First-principles data

Task: estimate the vdW-DF2 result for Zr8Sn2C4SbAs (Imm2, No. 44) (remark: doubtful: it includes the strain energy of another functional's geometry).
Answer: formation energy referenced to the P-6m2 phases of Zr4SnC2Sb and Zr4SnC2As 15.38 meV atom⁻¹